Simulation summary

## Ru [P63/mmc, no. 194], step kink (close-packed steps, A/B alternating) on the (0001) surface, averaged over type A and type B step edges, derived from high-index (-1 4 -3 25) without reconstruction, 9.4 Å between kinks, terraces of width 8.3 Å
DFT (PBEsol) results
remark: the same calculation in r2SCAN+rVV10 missed its lab check
mean distance between thermal kinks (estimated at 25 °C for independent kinks): 47000 nm